According to r2SCAN molecular dynamics, a struck Si lattice atom in Si [Fd-3m, #227] (144-atom simulation box at 0 K, 4 bonded Si neighbours, knock-on along [1 0.31 -0.38] at 56° to the direction towards one of them, Si atom 4.5 Å forward along the recoil axis and 0.2 Å off it) (remark: not checked against measurements; may be too low, as the damage wasn't relaxed) has a TDE for any surviving defect of 16.4 eV and a TDE for Frenkel pair production (PKA or any other atom) of 16.4 eV.